Within r²SCAN, Zn$_{16}$PdY$_{2}$ (R3m, rhombohedral) is found to have a magnetic moment per atom of 0.00 μB per atom.

1T-PdS2 (P-3m1) was studied in r²SCAN, where its magnetic moment per atom equals 0.00 μB per atom.